Computed values

crystal & system & method & remark & result \\
\hline
WS2 & recoiling W atom, 2H polytype, bonded to 6 S, 150-atom cell at 0 K, at r2SCAN+rVV10's lattice, kicked along [1 -0.71 -0.29 -0.73], 24° from pointing at a bonded neighbour, on a line that passes 1.0 Å from the S atom 2.2 Å ahead, one trajectory after a recoil of 18.8 eV & r2SCAN molecular dynamics & - & potential energy relative to the perfect crystal at 10.43 fs 2.77 eV; potential energy relative to the perfect crystal at 13.19 fs 3.96 eV; potential energy relative to the perfect crystal at 19.23 fs 5.50 eV; potential energy relative to the perfect crystal at 29.25 fs 6.51 eV; potential energy relative to the perfect crystal at 41.56 fs 9.83 eV; potential energy relative to the perfect crystal at 62.91 fs 11.49 eV \\
Sb2Te3 & recoiling Sb atom, tetradymite structure, bonded to 6 Te, 140-atom cell at 0 K, at r2SCAN+rVV10's lattice, kicked about 3° off [000-1], 49° from pointing at a bonded neighbour, on a line that passes 2.3 Å from the Sb atom 4.0 Å ahead, one trajectory after a recoil of 5.76 eV & r2SCAN & not checked against measurements & excess potential energy ΔE_pot over the pristine lattice at the trajectory's highest-energy snapshot 4.82 eV \\